Relaxed structures from a DFT study of the reaction SiH2Cl2 → SiH2Cl* + Cl* (dissociative adsorption) on bare anatase TiO2(101)

They can include metastable forms, forms that only their symmetry keeps from distorting, and reference structures, such as a clean host or a free molecule. Many lattices were held, and may come from another functional. Learned potentials proposed many of the starting structures, and made any amorphous part.

A slab (2 Cl, 2 H, 96 O, 1 Si and 48 Ti atoms), relaxed in r2SCAN+rVV10 with the first 36 atoms held:
149
Lattice="11.3252 0 0 0 10.2475 0 0 0 30" pbc="T T F"
O 3.773 1.525 6
O 7.548 1.525 6
O 11.323 1.525 6
O 1.885 6.649 6
O 5.661 6.649 6
O 9.436 6.649 6
O 1.886 3.627 6.66
O 5.661 3.627 6.66
O 9.436 3.627 6.66
O 3.773 8.751 6.66
O 7.548 8.751 6.66
O 11.323 8.751 6.66
Ti 3.774 3.12 6.878
Ti 7.549 3.12 6.878
Ti 11.324 3.12 6.878
Ti 1.886 8.243 6.878
Ti 5.661 8.243 6.878
Ti 9.436 8.243 6.878
Ti 3.773 0.345 7.408
Ti 7.548 0.345 7.408
Ti 11.323 0.345 7.408
O 3.773 5.083 7.402
O 7.548 5.083 7.402
O 11.323 5.083 7.402
Ti 1.885 5.469 7.408
Ti 5.66 5.469 7.408
Ti 9.435 5.469 7.408
O 1.886 10.207 7.402
O 5.661 10.207 7.402
O 9.436 10.207 7.402
O 3.773 2.171 8.378
O 7.549 2.171 8.378
O 11.324 2.171 8.378
O 1.886 7.295 8.378
O 5.661 7.295 8.378
O 9.436 7.295 8.378
O 9.438 5.039 9.45
O 7.548 10.164 9.449
O 1.886 5.035 9.459
O 5.66 5.04 9.45
O 3.774 10.163 9.456
O 11.324 10.165 9.453
Ti 3.777 1.663 10.32
Ti 7.549 1.67 10.32
Ti 11.322 1.667 10.32
Ti 1.888 6.784 10.302
Ti 5.661 6.795 10.32
Ti 9.437 6.795 10.32
O 1.887 2.068 10.37
O 5.661 2.069 10.371
O 9.437 2.07 10.37
O 0.002 7.191 10.373
O 3.771 7.191 10.374
O 7.549 7.195 10.368
O 0 3.563 10.947
O 3.774 3.562 10.946
O 7.549 3.564 10.947
O 1.886 8.687 10.94
O 5.659 8.689 10.943
O 9.438 8.689 10.941
Ti 1.888 3.926 11.018
Ti 5.66 3.951 10.993
Ti 9.437 3.951 10.992
Ti 0.002 9.072 10.996
Ti 3.768 9.071 11.007
Ti 7.547 9.073 10.99
O 0.009 0.616 11.847
O 7.551 0.611 11.839
O 1.889 5.728 11.843
O 5.661 5.737 11.841
O 9.434 5.736 11.839
O 3.764 0.613 11.851
O 1.889 3.516 12.998
O 5.647 3.537 12.957
O 9.45 3.536 12.96
O 0.003 8.664 12.957
O 3.772 8.657 12.971
O 7.547 8.66 12.956
Ti 1.889 5.318 13.748
Ti 3.781 0.191 13.815
Ti 7.548 0.201 13.807
Ti 11.317 0.203 13.811
Ti 5.664 5.328 13.808
Ti 9.437 5.327 13.808
O 0.003 5.711 13.848
O 1.888 0.592 13.897
O 5.659 0.587 13.858
O 9.439 0.59 13.859
O 3.77 5.705 13.865
O 7.55 5.711 13.855
O 7.549 2.086 14.403
O 1.887 7.201 14.435
O 5.661 7.2 14.44
O 9.437 7.205 14.422
O -0.001 2.07 14.483
O 3.774 2.071 14.484
Ti 5.661 2.483 14.486
Ti 9.431 2.485 14.489
Ti 0.005 7.596 14.48
Ti 3.768 7.589 14.515
Ti 7.55 7.607 14.485
Ti 1.887 2.43 14.591
O 5.669 4.245 15.34
O 9.44 4.25 15.344
O 1.873 4.27 15.349
O -0.001 9.361 15.339
O 3.778 9.358 15.35
O 7.55 9.365 15.341
O 5.723 2.013 16.424
O 9.376 2.016 16.43
O 7.56 7.122 16.433
O 11.303 7.134 16.42
O 3.778 7.128 16.462
O 1.888 2.075 16.58
Ti 1.897 3.887 17.208
O 3.773 4.254 17.338
Ti 9.445 3.844 17.392
Ti 5.658 3.853 17.379
O 7.552 4.235 17.381
O 11.324 4.238 17.373
Ti 7.549 8.946 17.398
Ti 3.81 8.967 17.373
Ti 11.294 8.983 17.362
O 5.674 9.343 17.367
O 9.427 9.346 17.364
O 1.89 9.431 17.382
Ti 5.683 1.076 17.928
Ti 9.417 1.07 17.93
Ti 7.551 6.175 17.935
Ti 11.321 6.203 17.933
Ti 3.768 6.196 18.011
O 3.819 0.589 18.079
O 11.285 0.589 18.072
O 1.873 5.713 18.088
O 7.55 0.536 18.184
Ti 1.897 0.911 18.203
O 5.669 5.685 18.151
O 9.438 5.678 18.169
O 5.644 2.679 18.79
O 9.457 2.671 18.803
O 0.001 7.819 18.778
O 3.781 7.832 18.808
O 7.551 7.783 18.806
O 1.921 2.876 18.963
Cl 1.875 0.228 20.366
Si 1.877 3.676 20.386
H 0.716 4.596 20.396
Cl 3.572 4.891 20.552
H 1.923 2.805 21.562

A slab (2 Cl, 2 H, 96 O, 1 Si and 48 Ti atoms), relaxed in r2SCAN+rVV10 with the first 36 atoms held:
149
Lattice="11.3252 0 0 0 10.2475 0 0 0 30" pbc="T T F"
O 3.773 1.525 6
O 7.548 1.525 6
O 11.323 1.525 6
O 1.885 6.649 6
O 5.661 6.649 6
O 9.436 6.649 6
O 1.886 3.627 6.66
O 5.661 3.627 6.66
O 9.436 3.627 6.66
O 3.773 8.751 6.66
O 7.548 8.751 6.66
O 11.323 8.751 6.66
Ti 3.774 3.12 6.878
Ti 7.549 3.12 6.878
Ti 11.324 3.12 6.878
Ti 1.886 8.243 6.878
Ti 5.661 8.243 6.878
Ti 9.436 8.243 6.878
Ti 3.773 0.345 7.408
Ti 7.548 0.345 7.408
Ti 11.323 0.345 7.408
O 3.773 5.083 7.402
O 7.548 5.083 7.402
O 11.323 5.083 7.402
Ti 1.885 5.469 7.408
Ti 5.66 5.469 7.408
Ti 9.435 5.469 7.408
O 1.886 10.207 7.402
O 5.661 10.207 7.402
O 9.436 10.207 7.402
O 3.773 2.171 8.378
O 7.549 2.171 8.378
O 11.324 2.171 8.378
O 1.886 7.295 8.378
O 5.661 7.295 8.378
O 9.436 7.295 8.378
O 5.66 5.042 9.45
O 9.437 5.04 9.449
O 1.885 5.04 9.456
O 0 10.164 9.451
O 3.774 10.16 9.464
O 7.547 10.163 9.45
Ti 3.776 1.643 10.314
Ti 7.547 1.671 10.32
Ti 11.323 1.672 10.32
Ti 1.89 6.797 10.308
Ti 5.661 6.795 10.32
Ti 9.436 6.796 10.32
O 1.888 2.068 10.37
O 5.659 2.067 10.371
O 9.437 2.069 10.369
O 0.001 7.193 10.372
O 3.772 7.192 10.377
O 7.549 7.195 10.37
O 0 3.563 10.943
O 3.772 3.566 10.938
O 7.548 3.564 10.941
O 1.886 8.687 10.945
O 5.66 8.688 10.949
O 9.437 8.69 10.945
Ti 1.895 3.935 10.993
Ti 5.653 3.947 10.988
Ti 9.435 3.95 10.987
Ti -0.001 9.075 10.991
Ti 3.773 9.061 11.047
Ti 7.547 9.075 10.992
O 0.003 0.614 11.844
O 7.551 0.612 11.84
O 1.894 5.735 11.846
O 5.657 5.739 11.843
O 9.436 5.735 11.838
O 3.767 0.613 11.854
O 5.649 3.539 12.949
O 1.889 3.53 12.976
O 9.44 3.538 12.956
O 0.008 8.662 12.957
O 3.771 8.652 12.996
O 7.541 8.66 12.96
Ti 3.779 0.155 13.81
Ti 7.544 0.202 13.809
Ti 11.316 0.204 13.808
Ti 1.894 5.348 13.76
Ti 5.664 5.331 13.802
Ti 9.437 5.327 13.803
O 1.887 0.586 13.878
O 5.657 0.582 13.857
O 9.437 0.586 13.857
O 0.004 5.715 13.851
O 3.77 5.707 13.89
O 7.55 5.712 13.858
O 7.548 2.083 14.407
O 11.323 2.073 14.45
O 9.436 7.21 14.406
O 3.771 2.078 14.456
Ti 1.895 2.447 14.498
Ti 5.65 2.477 14.471
Ti 9.431 2.484 14.481
O 1.886 7.196 14.467
O 5.663 7.198 14.458
Ti 7.55 7.608 14.487
Ti 11.323 7.602 14.478
Ti 3.777 7.567 14.638
O 5.674 4.238 15.33
O 9.454 4.245 15.343
O 7.55 9.367 15.347
O 11.322 9.364 15.343
O 1.874 4.252 15.351
O 3.777 9.376 15.372
O 5.695 2.008 16.41
O 9.398 2.007 16.427
O 7.582 7.129 16.435
O 11.255 7.134 16.421
O 1.871 2.033 16.497
O 3.788 7.146 16.522
Ti 1.934 3.964 17.234
O 3.784 4.273 17.333
Ti 9.45 3.831 17.388
Ti 5.673 3.863 17.354
O 0.005 4.214 17.404
O 7.56 4.232 17.365
Ti 3.813 8.925 17.383
Ti 7.54 8.951 17.396
Ti 11.285 8.964 17.368
O 5.671 9.349 17.383
O 9.428 9.347 17.385
O 1.885 9.389 17.372
Ti 1.888 0.957 17.934
Ti 5.664 1.08 17.916
Ti 9.413 1.065 17.927
Ti 7.563 6.181 17.937
Ti 11.303 6.194 17.925
O 1.86 5.727 18.017
O 3.79 0.589 18.101
O 11.305 0.577 18.086
O 5.695 5.696 18.13
O 7.545 0.551 18.162
O 9.439 5.663 18.179
Ti 3.801 6.166 18.256
O 5.65 2.686 18.771
O 9.445 2.658 18.803
O 0.009 7.802 18.785
O 7.55 7.789 18.806
O 2.028 2.766 18.882
O 3.796 7.874 18.865
Cl 3.593 5.239 20.395
Si 2.435 2.584 20.463
Cl 1.819 0.525 20.589
H 3.855 2.465 20.782
H 1.553 3.288 21.398
